Simulation summary

[r²SCAN+rVV10] rhombohedral Fe2CoNi2 (space group R-3m), (10-11) slab, 4.3 Å thick: work function Φ = 4.68 eV
[PBEsol] orthorhombic Ru3PtNi2 (space group Pmma), (100) slab, 7.4 Å thick: work function Φ = 5.20 eV
[r²SCAN+SOC] TiTaAl4 (space group Cmcm), (010) surface, 6.1 Å film: work function Φ = 4.25 eV
[HSE06] orthorhombic TiCoAs (space group Pnma), (010) slab, 3.7 Å thick: work function Φ = 4.39 eV
[HSE06] rhombohedral BaLaTe2 (space group R-3m), (11-20) slab, 7.0 Å thick: work function Φ = 2.54 eV
[optB88-vdW] L12 Pt3Ag (space group Pm-3m), (311) slab, 3.6 Å thick: work function Φ = 5.06 eV
[PBEsol] Ti4RuPd (space group P4/mmm), (101) surface, 8.7 Å film: work function Φ = 3.43 eV
[HSE06] orthorhombic Au3Ag2In (space group Pmmn), (100) slab, 4.8 Å thick (remark: doubtful): work function Φ = 4.54 eV
[r2SCAN] ScInGa2N4 (space group C2/m), (010) surface, 7.8 Å film: work function Φ = 4.55 eV
[r2SCAN] tetragonal Ti5Ni3 (space group P4/mmm), (110) slab, 4.2 Å thick: work function Φ = 3.92 eV
[PBEsol] Mg8Ag6Sn, (10-11) film, about 13 Å thick (on the ordered crystal's own axes), with Zn for the outermost Ag: work function Φ = 3.96 eV
[r2SCAN] tetragonal MnPd4Al5 (space group P4/mmm), (101) slab, 11.8 Å thick (remark: doubtful): work function Φ = 4.35 eV
[PBEsol] tetragonal MgYAu2 (space group P4/mmm), (110) slab, 9.6 Å thick: work function Φ = 3.53 eV
[r2SCAN] orthorhombic Co6Ga5Al (space group Cmmm), (010) slab, 6.0 Å thick: work function Φ = 4.88 eV
[HSE06] La2Pt3NiIn2 (space group P3m1), (11-20) surface, 11.4 Å film: work function Φ = 3.37 eV
[HSE06] tetragonal HfTa4Si3 (space group I4/mcm), (100) slab, 10.0 Å thick: work function Φ = 4.59 eV